## Rb4IrS4 [C2/m, #12]
DFT (PBEsol) results
remark: not the ground state
average distance from the Rb site to the atoms in its nearest-neighbour shell: 3.665 angstrom